DFT results

With PBEsol+SOC, we obtain for RhCsS2 (R3m) a hole conductivity effective mass (directional harmonic mean) of 1.286 m_e.